Computed values

Calculations on near-interfacial V_O defect with one F atom added, a-Hf$_{0.5}$Zr$_{0.5}$O$_{2}$ on a-SiO$_{2}$ (1.2 Å into the amorphous Hf0.5Zr0.5O2 from interface 1) with HISS (remark: one site in one model; shallow levels aren't counted) yield a stable charge across the gap of amorphous Hf0.5Zr0.5O2 of 1 e.